Calculated properties

crystal	symmetry	functional	remark	energy of mixing from Pd2Cu7Sn3 and Pd2Cu7Al3 in the Imm2 structure [meV/atom]
Pd₂Cu₇AlSn₂	Imm2	r²SCAN	doubtful: it includes the strain energy of another functional's geometry	3.817